1. trigonal Zr3S2Se2Te2 in P-3m1, ordered, space group P-3m1, 17% unlike pairs: LDA (remark: doubtful: it includes the strain energy of another functional's geometry) heat of formation -1.3 eV atom⁻¹
2. orthorhombic Eu3Pt4Al4 intermetallic in Cmcm: PBE+U heat of formation -0.9 eV atom⁻¹
3. ZnVPO6 in Cm: HSE06 heat of formation -2.1 eV atom⁻¹
4. monoclinic MgAg2SiSSe3 in Cm: r2SCAN heat of formation -0.6 eV atom⁻¹
5. rhombohedral PdCoSn6 intermetallic in R-3: PBEsol heat of formation -0.1 eV atom⁻¹
6. rhombohedral Pd3GeSe5 in R3: HSE06 (remark: doubtful: it includes the strain energy of another functional's geometry) heat of formation -0.3 eV atom⁻¹
7. rhombohedral Sc4AgNi2Cd intermetallic in R-3m: LDA (remark: doubtful: it includes the strain energy of another functional's geometry) heat of formation -0.3 eV atom⁻¹
8. ZrAgGe2 in P4/nmm: BEEF-vdW heat of formation -0.3 eV atom⁻¹
9. WNi2 in C2/m: PBEsol heat of formation 0.0 eV atom⁻¹
10. orthorhombic CoPt2Cu3 intermetallic in Pmmm: OFR2 heat of formation -0.1 eV atom⁻¹
11. tetragonal barium copper sulfide (BaCu2S4) in I41/a: HSE06 (remark: doubtful: it includes the strain energy of another functional's geometry) heat of formation -0.6 eV atom⁻¹
12. MgCu2SnTe4 in Amm2: PBEsol heat of formation -0.2 eV atom⁻¹